Computed values

1. GaF3(01-12) (6-fold coordinated site), reaction Ga(CH3)2* + F* + Al(CH3)3(g) → Ga(CH3)3* + AlF(CH3)2(g) at a top Ga atom (originally bonded to 6 F), 2.01 nm² cell: ωB97M-V//r2SCAN+rVV10 (remark: not checked against measurements; a state may be metastable) reaction energy of the ligand's uptake -0.36 eV
2. amorphous HfF4 (a-HfF4), reaction Hf(NMe2)* + F* + Ga(NMe2)3(g) → Hf(NMe2)2* + GaF(NMe2)2(g) at a top Hf atom (originally bonded to 6 F), 1.39 nm² cell: HSE06-D3(BJ)//r2SCAN+rVV10 (remark: not checked against measurements; one site of one small amorphous model) reaction energy of the ligand's uptake 0.42 eV
3. β-ZrF4(100) with one added ZrF4 unit, reaction Zr* + F* + CH4(g) → Zr(CH3)* + HF(g) at the added Zr atom (originally bonded to 6 F), 1.54 nm² cell: HSE06-D3(BJ)//r2SCAN+rVV10 (remark: not checked against measurements) reaction energy of the ligand's uptake 2.24 eV
4. SnF4 surface with (001) orientation, reaction Sn* + F* + Sn(acac)2(g) → Sn(acac)* + SnF(acac)(g) at a top Sn atom (originally bonded to 6 F), 1.65 nm² cell: HSE06-D3(BJ)//r2SCAN+rVV10 (remark: not checked against measurements) reaction energy of the ligand's uptake -0.76 eV
5. SrF2(111), reaction Sr(CH3)* + F* + CH4(g) → Sr(CH3)2* + HF(g) at a top Sr atom (originally bonded to 7 F), 1.29 nm² cell: rev-vdW-DF2//r2SCAN+rVV10 (remark: not checked against measurements) reaction energy of the ligand's uptake 3.16 eV
6. fluorinated bixbyite In2O3(111), with 3.4 F per nm², reaction In(C2H5)* + F* + C2H6(g) → In(C2H5)2* + HF(g) at a top In atom (originally bonded to 3 O and 3 F), 1.78 nm² cell: r2SCAN+rVV10 (remark: not checked against measurements; a state may be metastable) reaction energy of the ligand's uptake 3.49 eV
7. amorphous Al2O3 with 7.2 F per nm², reaction Al(py)* + pyridine(g) → Al(py)2* (py = pyridine) at a top Al atom (originally bonded to 2 O and 2 F), 1.11 nm² cell: rev-vdW-DF2//r2SCAN+rVV10 (remark: not checked against measurements; a state may be metastable; crowded by its periodic images; one patch of a glass that a learned potential made; the surface is metastable, as it has a lower form) reaction energy of the ligand's uptake -0.70 eV
8. MgF2(110), reaction Mg* + F* + Sn(acac)2(g) → Mg(acac)* + SnF(acac)(g) at a top Mg atom (originally bonded to 5 F), 1.58 nm² cell: r2SCAN+rVV10 (remark: not checked against measurements) reaction energy of the ligand's uptake -0.57 eV